r²SCAN predicts that BaBi2O6(10-11) surface in P-31m (11.1 Å film) has a conduction band minimum below the vacuum level of 5.46 eV.